Calculated properties

We ran DFT (r2SCAN) on tetragonal La2Pt4AuSb3 [P-4m2] and found that its occupation n_5d per La atom is 2.1, its centroid of the occupied La 5d PDOS (EF = 0) is -2.69 eV, its occupation n_4f per La atom is 0.2, its centroid of the occupied La 4f PDOS (EF = 0) is -1.96 eV, its occupation n_5d per Pt atom is 9.1 and its centroid of the occupied Pt 5d PDOS (EF = 0) is -3.56 eV.
When monoclinic La2ScZrAs4 [P2/m] is calculated with DFT (r2SCAN), the formation energy is -1.62 eV atom⁻¹.
We ran DFT (r2SCAN) on orthorhombic ScZrSi2 [Amm2] and found that its mean Bader charge on scandium atoms is 1.47 e, its mean Bader charge on zirconium atoms is 1.32 e and its mean Bader charge on silicon atoms is -1.39 e.
We ran DFT (r2SCAN) on La2Rh3GaGe4 [P-4m2] and found that its 5d-projected local density of states at the Fermi level per eV per lanthanum atom is 0.66, its 4f-projected local density of states at the Fermi level per eV per lanthanum atom is 0.093, its 4d-projected local density of states at the Fermi level per eV per rhodium atom is 0.52, its 4s-projected local density of states at the Fermi level per eV per gallium atom is 0.066, its 4p-projected local density of states at the Fermi level per eV per gallium atom is 0.22 and its 4s-projected local density of states at the Fermi level per eV per germanium atom is 0.037.
When FrI2F [P4/mmm] is calculated with hybrid DFT (HSE06), the theoretical electronic band gap is 2.16 eV.
When monoclinic Sc6GeSi2Se3 [C2/m] is calculated with DFT (r2SCAN), the occupation n_3d per Sc atom is 1.8, the centroid of the occupied Sc 3d PDOS (EF = 0) is -2.31 eV, the occupation n_4s per Ge atom is 1.5, the centroid of the occupied Ge 4s PDOS (EF = 0) is -8.19 eV, the occupation n_4p per Ge atom is 3.4 and the centroid of the occupied Ge 4p PDOS (EF = 0) is -1.67 eV.
When monoclinic CsTlFe2Cl8 [C2/m] is calculated with r2SCAN+U+rVV10, the magnitude of the Fe spin magnetic moment with spin-orbit coupling is 3.90 μB.
When monoclinic Rb3LaSm2S6 [C2/m] is calculated with hybrid DFT (HSE06) (remark: 4f levels left out), the theoretical direct band gap is 3.53 eV.